{"formula": "WMo₅H₆", "sg": "#189", "xc": "MACE-MPA-0 (machine-learned potential)", "heat of formation [eV atom⁻¹]": 0.0}
{"formula": "PbSrSe₂", "sg": "#166", "xc": "PET-MAD-S 1.6 (machine-learned potential)", "heat of formation [eV atom⁻¹]": -1.5}
{"formula": "IrScLiP", "sg": "#216", "xc": "MACE-MPA-0 (machine-learned potential)", "heat of formation [eV atom⁻¹]": -0.7}
{"formula": "TiZrGeS₆", "sg": "#156", "xc": "r²SCAN+rVV10", "heat of formation [eV atom⁻¹]": -1.2}